Within ωB97X-D3(BJ), gaseous RhCp(NH3) (name: ammine(cyclopentadienyl)rhodium) is found to have a Hirshfeld charge on Rh of 0.10 e, a Cp ligand charge (Hirshfeld) of -0.31 e, a Hirshfeld partial charge of the ammonia ligand of 0.20 e, an integrated spin density on the Rh atom (Hirshfeld partitioning) of 1.59, an integrated spin density on the cyclopentadienyl moiety (Hirshfeld partitioning) of 0.36 and a Hirshfeld spin population on the NH3 ligand of 0.06.

Within ωB97X-D3(BJ), gaseous RhCp(PF3) (name: (cyclopentadienyl)(trifluorophosphine)rhodium) (remark: a ground state's spin is unsure) is found to have a Hirshfeld charge on Rh of 0.17 e, a Cp ligand charge (Hirshfeld) of -0.07 e and a sum of Hirshfeld atomic charges over the PF₃ ligand of -0.09 e.

gaseous RhH(PF3)⁻ (doublet, anion of: hydrido(trifluorophosphine)rhodium) was studied in ωB97X-D3(BJ), where its Hirshfeld charge on Rh equals -0.29 e, its Hirshfeld charge on H equals -0.30 e, its sum of Hirshfeld atomic charges over the PF₃ ligand equals -0.41 e, its integrated spin density on the Rh atom (Hirshfeld partitioning) equals 1.04, its integrated spin density on the H atom (Hirshfeld partitioning) equals 0.00 and its Hirshfeld spin population on the trifluorophosphine ligand equals -0.04.

Within ωB97X-D3(BJ), gaseous Rh(allyl)(CO)3⁻ (doublet, rearranged, anion of: (allyl)tricarbonylrhodium) is found to have a Hirshfeld charge on Rh of 0.14 e and an integrated spin density on the Rh atom (Hirshfeld partitioning) of 0.28.

gaseous RhCp(CO)(PH3) (name: carbonyl(cyclopentadienyl)(phosphine)rhodium) was studied in ωB97X-D3(BJ), where its Hirshfeld charge on Rh equals 0.14 e, its Cp ligand charge (Hirshfeld) equals -0.13 e, its CO ligand charge (Hirshfeld) equals -0.13 e and its Hirshfeld charge on PH3 equals 0.12 e.

Within ωB97X-D3(BJ), gaseous RhBr3⁻ (quartet, anion of: rhodium tribromide) (remark: a ground state's spin is unsure) is found to have a Hirshfeld charge on Rh of 0.30 e, a Hirshfeld (stockholder) charge of each Br atom of -0.43 e, an integrated spin density on the Rh atom (Hirshfeld partitioning) of 2.36 and a Hirshfeld spin on each Br of 0.21.

Within ωB97X-D3(BJ), gaseous Rh(Me-amd)(CO)⁺ (doublet, cation of: carbonyl(N,N'-dimethylacetamidinato)rhodium) is found to have a Hirshfeld charge on Rh of 0.46 e, a Hirshfeld charge on the N,N'-dimethylacetamidinato ligand of 0.43 e, a CO ligand charge (Hirshfeld) of 0.11 e, an integrated spin density on the Rh atom (Hirshfeld partitioning) of 0.52, a Hirshfeld spin population on the N,N'-dimethylacetamidinato ligand of 0.49 and an unpaired spin population on the carbon monoxide ligand from Hirshfeld analysis of -0.01.

gaseous RhCp(thf)⁺ (doublet, cation of: (cyclopentadienyl)(tetrahydrofuran)rhodium) was studied in ωB97X-D3(BJ), where its Hirshfeld charge on Rh equals 0.45 e, its Cp ligand charge (Hirshfeld) equals 0.24 e, its Hirshfeld charge on the tetrahydrofuran ligand equals 0.31 e, its integrated spin density on the Rh atom (Hirshfeld partitioning) equals 0.73, its integrated spin density on the cyclopentadienyl moiety (Hirshfeld partitioning) equals 0.24 and its Hirshfeld spin population on the tetrahydrofuran ligand equals 0.04.

Within ωB97X-D3(BJ), gaseous RhCl(PF3)2⁺ (doublet, cation of: chlorobis(trifluorophosphine)rhodium) is found to have a Hirshfeld charge on Rh of 0.47 e, a Hirshfeld charge on Cl of -0.15 e, a least positive Hirshfeld charge on one trifluorophosphine ligand of 0.29 e, a most positive Hirshfeld charge on one trifluorophosphine ligand of 0.39 e, an integrated spin density on the Rh atom (Hirshfeld partitioning) of 0.97 and an integrated spin density on the Cl atom (Hirshfeld partitioning) of 0.00.

gaseous Rh(acac)(CO)⁻ (doublet, anion of: (acetylacetonato)(carbonyl)rhodium) was studied in ωB97X-D3(BJ), where its Hirshfeld charge on Rh equals -0.02 e, its sum of Hirshfeld atomic charges over the acetylacetonate ligand equals -0.60 e, its CO ligand charge (Hirshfeld) equals -0.38 e, its integrated spin density on the Rh atom (Hirshfeld partitioning) equals 0.91, its Hirshfeld spin population on the acetylacetonato ligand equals 0.06 and its unpaired spin population on the carbon monoxide ligand from Hirshfeld analysis equals 0.02.

gaseous RhClBr2⁺ (quartet, cation of: dibromochlororhodium) was studied in ωB97X-D3(BJ) (remark: a ground state's spin is unsure; the ion may have a lower form), where its Hirshfeld charge on Rh equals 0.55 e, its Hirshfeld charge on Cl equals 0.04 e, its min. signed Hirshfeld charge on one Br atom equals 0.16 e, its most positive Hirshfeld charge on a single Br atom equals 0.25 e, its integrated spin density on the Rh atom (Hirshfeld partitioning) equals 1.59 and its integrated spin density on the Cl atom (Hirshfeld partitioning) equals 0.40.

Within ωB97X-D3(BJ), gaseous Rh(NMe2)2⁻ (singlet, anion of: bis(dimethylamido)rhodium) (remark: a ground state's spin is unsure) is found to have a Hirshfeld charge on Rh of -0.07 e and a net charge on each dimethylamido ligand from Hirshfeld population analysis of -0.47 e.

gaseous RhCp(CO) (name: carbonyl(cyclopentadienyl)rhodium) was studied in ωB97X-D3(BJ) (remark: a ground state's spin is unsure), where its Hirshfeld charge on Rh equals 0.22 e, its Cp ligand charge (Hirshfeld) equals -0.10 e and its CO ligand charge (Hirshfeld) equals -0.12 e.

Within ωB97X-D3(BJ), gaseous Rh(acac)(chd) (name: (acetylacetonato)(1,3-cyclohexadiene)rhodium) is found to have a Hirshfeld charge on Rh of 0.33 e, a sum of Hirshfeld atomic charges over the acetylacetonate ligand of -0.29 e and a Hirshfeld charge on the 1,3-cyclohexadiene ligand of -0.04 e.

Within ωB97X-D3(BJ), gaseous RhS2⁻ (singlet, anion of: rhodium disulfide) (remark: a ground state's spin is unsure; lacks the spin-orbit correction) is found to have a Hirshfeld charge on Rh of -0.07 e and a Hirshfeld (stockholder) charge of each S atom of -0.46 e.

gaseous Rh(MeCp)(cod)⁻ (doublet, anion of: (1,5-cyclooctadiene)(methylcyclopentadienyl)rhodium) was studied in ωB97X-D3(BJ) (remark: the ion is at best metastable), where its Hirshfeld charge on Rh equals 0.32 e, its Hirshfeld partial charge of the methylcyclopentadienyl (MeCp) ligand equals -0.61 e, its Hirshfeld charge on the 1,5-cyclooctadiene ligand equals -0.71 e, its integrated spin density on the Rh atom (Hirshfeld partitioning) equals 0.71, its Hirshfeld spin population on the MeCp ligand equals 0.17 and its Hirshfeld spin population on the 1,5-cyclooctadiene ligand equals 0.11.

gaseous Rh(Me-amd)(C2H4) (name: (N,N'-dimethylacetamidinato)(ethylene)rhodium) was studied in ωB97X-D3(BJ), where its Hirshfeld charge on Rh equals 0.28 e, its Hirshfeld charge on the N,N'-dimethylacetamidinato ligand equals -0.11 e and its net Hirshfeld charge on the ethylene ligand equals -0.16 e.

gaseous Rh(thd)⁻ (doublet, anion of: (2,2,6,6-tetramethyl-3,5-heptanedionato)rhodium) was studied in ωB97X-D3(BJ) (remark: a ground state's spin is unsure), where its Hirshfeld charge on Rh equals -0.33 e, its Hirshfeld charge on the 2,2,6,6-tetramethyl-3,5-heptanedionato ligand equals -0.67 e, its integrated spin density on the Rh atom (Hirshfeld partitioning) equals 0.97 and its Hirshfeld spin population on the 2,2,6,6-tetramethyl-3,5-heptanedionato ligand equals 0.04.

gaseous RhCl3⁻ (quartet, anion of: rhodium trichloride) was studied in ωB97X-D3(BJ) (remark: a ground state's spin is unsure), where its Hirshfeld charge on Rh equals 0.36 e, its Hirshfeld (stockholder) charge of each Cl atom equals -0.45 e, its integrated spin density on the Rh atom (Hirshfeld partitioning) equals 2.41 and its Hirshfeld spin on each Cl equals 0.20.

gaseous RhH(PF3)3⁺ (doublet, cation of: hydridotris(trifluorophosphine)rhodium) was studied in ωB97X-D3(BJ), where its Hirshfeld charge on Rh equals 0.27 e, its Hirshfeld charge on H equals -0.04 e, its least positive Hirshfeld charge on one trifluorophosphine ligand equals 0.23 e, its most positive Hirshfeld charge on one trifluorophosphine ligand equals 0.28 e, its integrated spin density on the Rh atom (Hirshfeld partitioning) equals 0.95 and its integrated spin density on the H atom (Hirshfeld partitioning) equals 0.00.

Within ωB97X-D3(BJ), gaseous Rh(MeCp)(CO)2⁻ (doublet, anion of: dicarbonyl(methylcyclopentadienyl)rhodium) is found to have a Hirshfeld charge on Rh of 0.16 e, a Hirshfeld partial charge of the methylcyclopentadienyl (MeCp) ligand of -0.58 e, a least positive Hirshfeld partial charge among the CO ligands of -0.30 e, a Hirshfeld charge of the most positive CO ligand of -0.29 e, an integrated spin density on the Rh atom (Hirshfeld partitioning) of 0.45 and a Hirshfeld spin population on the MeCp ligand of 0.22.

gaseous RhCp(NH3)⁺ (doublet, cation of: ammine(cyclopentadienyl)rhodium) was studied in ωB97X-D3(BJ), where its Hirshfeld charge on Rh equals 0.45 e, its Cp ligand charge (Hirshfeld) equals 0.25 e, its Hirshfeld partial charge of the ammonia ligand equals 0.30 e, its integrated spin density on the Rh atom (Hirshfeld partitioning) equals 0.72, its integrated spin density on the cyclopentadienyl moiety (Hirshfeld partitioning) equals 0.25 and its Hirshfeld spin population on the NH3 ligand equals 0.03.

gaseous Rh(C4H6)⁺ (singlet, cation of: (butadiene)rhodium) was studied in ωB97X-D3(BJ), where its Hirshfeld charge on Rh equals 0.62 e and its Hirshfeld charge on the butadiene ligand equals 0.38 e.

gaseous RhCl(PF3)⁺ (doublet, cation of: chloro(trifluorophosphine)rhodium) was studied in ωB97X-D3(BJ), where its Hirshfeld charge on Rh equals 0.66 e, its Hirshfeld charge on Cl equals -0.07 e, its sum of Hirshfeld atomic charges over the PF₃ ligand equals 0.42 e, its integrated spin density on the Rh atom (Hirshfeld partitioning) equals 0.98, its integrated spin density on the Cl atom (Hirshfeld partitioning) equals -0.01 and its Hirshfeld spin population on the trifluorophosphine ligand equals 0.02.

Within ωB97X-D3(BJ), gaseous RhF(NH2)⁻ (triplet, anion of: amidofluororhodium) is found to have a Hirshfeld charge on Rh of -0.10 e, a Hirshfeld charge on F of -0.49 e, an amido ligand charge (Hirshfeld) of -0.41 e, an integrated spin density on the Rh atom (Hirshfeld partitioning) of 1.77, an integrated spin density on the F atom (Hirshfeld partitioning) of 0.09 and a sum of Hirshfeld atomic spin populations over the amido ligand of 0.13.

gaseous RhCl3 (name: rhodium trichloride) was studied in ωB97X-D3(BJ) (remark: a ground state's spin is unsure), where its Hirshfeld charge on Rh equals 0.47 e and its Hirshfeld (stockholder) charge of each Cl atom equals -0.16 e.

gaseous RhCp(CO)(CNMe)⁻ (doublet, anion of: carbonyl(cyclopentadienyl)(methyl isocyanide)rhodium) was studied in ωB97X-D3(BJ), where its Hirshfeld charge on Rh equals 0.19 e, its Cp ligand charge (Hirshfeld) equals -0.51 e, its CO ligand charge (Hirshfeld) equals -0.27 e, its Hirshfeld charge on the methyl isocyanide ligand equals -0.41 e, its integrated spin density on the Rh atom (Hirshfeld partitioning) equals 0.30 and its integrated spin density on the cyclopentadienyl moiety (Hirshfeld partitioning) equals 0.12.

Within ωB97X-D3(BJ), gaseous RhCp(C2Me2)⁻ (doublet, anion of: (2-butyne)(cyclopentadienyl)rhodium) is found to have a Hirshfeld charge on Rh of 0.16 e, a Cp ligand charge (Hirshfeld) of -0.62 e, a Hirshfeld charge on the 2-butyne ligand of -0.54 e, an integrated spin density on the Rh atom (Hirshfeld partitioning) of 0.75, an integrated spin density on the cyclopentadienyl moiety (Hirshfeld partitioning) of 0.14 and a Hirshfeld spin population on the 2-butyne ligand of 0.1.

Within ωB97X-D3(BJ), gaseous Rh(MeCp)2⁺ (singlet, cation of: bis(methylcyclopentadienyl)rhodium) is found to have a Hirshfeld charge on Rh of 0.45 e and a Hirshfeld charge on each methylcyclopentadienyl ligand of 0.28 e.

Within ωB97X-D3(BJ), gaseous RhCl2Br (name: bromodichlororhodium) (remark: a ground state's spin is unsure) is found to have a Hirshfeld charge on Rh of 0.44 e, a Hirshfeld (stockholder) charge of each Cl atom of -0.16 e and a Hirshfeld charge on Br of -0.12 e.

Within ωB97X-D3(BJ), gaseous RhO(OH)2⁻ (singlet, anion of: dihydroxooxorhodium) (remark: a ground state's spin is unsure) is found to have a Hirshfeld charge on Rh of 0.24 e, a Hirshfeld charge on the terminal O atom bonded to the central Rh of -0.51 e and a partial charge per OH ligand by Hirshfeld partitioning of -0.37 e.

gaseous Rh(CO)2(NO)⁻ (doublet, anion of: dicarbonyl(nitrosyl)rhodium) was studied in ωB97X-D3(BJ), where its Hirshfeld charge on Rh equals -0.01 e, its net charge on each carbonyl ligand from Hirshfeld population analysis equals -0.28 e, its Hirshfeld charge on the nitrosyl ligand equals -0.43 e, its integrated spin density on the Rh atom (Hirshfeld partitioning) equals -0.20, its spin population per CO ligand (Hirshfeld) equals 0.06 and its Hirshfeld spin population on the nitrosyl ligand equals 1.09.